{"compound": "rhombohedral strontium bismuth oxide (Sr3BiO6)", "space_group": "#148", "method": "DFT-r2SCAN", "electric field gradient V_zz at Sr [×10²¹ V/m²]": -3.36, "strontium electric field gradient (EFG) asymmetry parameter": 0.80, "magnitude of C_Q(Sr) [MHz]": 24.8, "highest nuclear quadrupole resonance frequency of strontium [MHz]": 3.90}
{"compound": "monoclinic BaGe7O24Tm6", "space_group": "#11", "method": "DFT-r2SCAN", "remark": "4f levels left out", "calculated smallest direct band-gap energy E_g,dir [eV]": 4.50}
{"compound": "tetragonal Ag2CuGeTe4", "space_group": "#82", "method": "r²SCAN+rVV10", "optical reflectivity R at 450 nm [%]": 27, "optical reflectivity R at 550 nm [%]": 20, "optical reflectivity R at 633 nm [%]": 25, "optical reflectivity R at 650 nm [%]": 26}
{"compound": "cubic intermetallic Y12Co6Cu", "space_group": "#204", "method": "r²SCAN + SOC", "spin magnetization [T]": 0.07}